Simulation summary

According to revPBE, tetragonal CdZnTiSe4 [No. 82] (+3% biaxial strain in the (001) plane, other dimensions held) has a calculated min. direct gap of 1.426 eV. According to HSEsol, orthorhombic AgCuZrS3 [No. 63] has a calculated min. direct gap of 1.405 eV. According to HSE, tetragonal Sr2PbTiO6 [No. 99] (+4.5% shear strain between [110] and [001]) has a calculated min. direct gap of 2.518 eV. At the r²SCAN level, InAlN2 [Cm] shows a calculated min. direct gap of 1.497 eV. When Al0.5In0.5N (alloy, wurtzite, P63mc) is measured, the optical gap is 2.56 eV (film, sputtered on sapphire, degenerate n-type 10^20-10^21 cm-3, Burstein-Moss shifted). According to HSE, Mo2S2SeTe [P3m1] (-2% biaxial strain in the (0001) plane) has a calculated min. direct gap of 1.718 eV. According to HSE, trigonal ZrTi2S6 [No. 164] has a calculated min. direct gap of 1.204 eV. At the HSE06@PBE level, tetragonal CsRbSn2Cl6 [No. 123] shows a calculated min. direct gap of 1.497 eV. According to HSE06@PBE, Si3Ge2Sn [Imm2] (+1% biaxial strain in the (001) plane) has a calculated min. direct gap of 0.740 eV. According to DFT-LDA, tetragonal thorium orthogermanate [No. 141] (-1% uniaxial strain along [100]) has a calculated min. direct gap of 4.097 eV. According to HSE, cubic calcium monoselenide [No. 225] (on the lattice of CaS) has a calculated min. direct gap of 3.932 eV. When unstrained CaSe (NaCl structure, Fm-3m) is measured, the smallest direct gap is 4.9 eV (2 K, at X). According to BLYP, rhombohedral Ba2PCl [No. 166] has a calculated min. direct gap of 1.158 eV. At the HSE06@PBE level, hexagonal NaLiS2 [No. 194] (-3% biaxial strain in the (0001) plane) shows a calculated min. direct gap of 1.713 eV. According to HSE06@PBE, SnGeTe2 [Cm] (-1.5% biaxial strain in the (100) plane, other dimensions held) (remark: doubtful: the step to a band edge, which was taken from another method's bands, may not hold here) has a calculated min. direct gap of 0.265 eV. At the PBE+D3(BJ) level, YSb3Te6 [R3m] shows a calculated min. direct gap of 0.328 eV. According to PBE0@PBE, trigonal Ba2SrZr2SnO9 [No. 156] (+1% biaxial strain in the (0001) plane) has a calculated min. direct gap of 6.617 eV. At the GW (G0W0@PBE) level, zinc monoxide shows a calculated min. direct gap of 1.930 eV. When ZnO (P63mc) is measured, the band gap is 3.2 eV (bulk). According to DFT-LDA, orthorhombic GaAlB2N4 [No. 38] (+2% uniaxial strain along [100], other dimensions held) has a calculated min. direct gap of 3.106 eV. According to GW (G0W0@PBE), rhombohedral NaYAsBr [No. 160] (at 6 GPa) has a calculated min. direct gap of 2.700 eV. According to HSE, triclinic Sb4SeTe5 [No. 1] (-0.5% biaxial strain in the (010) plane) has a calculated min. direct gap of 0.333 eV. According to r²SCAN, orthorhombic KScZr2O6 [No. 38] has a calculated min. direct gap of 4.181 eV. According to GGA-PBEsol, monoclinic GeSiO4 [No. 5] (-0.75% uniaxial strain along [100]) has a calculated min. direct gap of 4.335 eV. According to r²SCAN, a 2D sheet of InGe2SbS5 (+1.2% biaxial strain in its plane) has a calculated min. direct gap of 0.958 eV. At the GW (G0W0@PBE) level, zinc-blende CdSe [F-43m] (+0.75% biaxial strain in the (111) plane) shows a calculated min. direct gap of 1.200 eV. As measured, unstrained CdSe (sphalerite, F-43m) has a band gap of 1.7 eV (300 K, direct). According to GLLB-SC, tetragonal NaMgAs [No. 129] (+1.2% biaxial strain in the (001) plane) has a calculated min. direct gap of 2.575 eV. At the r²SCAN+rVV10 level, orthorhombic SnPbSTe [No. 31] shows a calculated min. direct gap of 0.929 eV. At the DFT-LDA level, rhombohedral ScSb3Se4Te2 [No. 160] (+1% biaxial strain in the (0001) plane) shows a calculated min. direct gap of 0.463 eV. According to HSE06@PBE, YCl3 [P63/m] (-2.4% uniaxial strain along [0001]) has a calculated min. direct gap of 5.314 eV. According to HSE06@PBE, cubic Ba4HfZr3O12 [No. 229] has a calculated min. direct gap of 5.236 eV. At the HSE level, tetragonal yttrium orthoniobate [No. 115] shows a calculated min. direct gap of 3.505 eV. Experiment gives YNbO4 (C2/c) a band gap of 4.1 eV. At the GGA-PBE level, monoclinic Si3Ge3N8 [No. 9] (+1.8% shear strain between [001] and [010]) shows a calculated min. direct gap of 3.665 eV. At the PBE0@PBE level, a sheet of ZnSn5O6 shows a calculated min. direct gap of 4.216 eV. According to mBJ, cubic Pb2HfTiO6 [No. 225] (+2% biaxial strain in the (001) plane) has a calculated min. direct gap of 3.191 eV.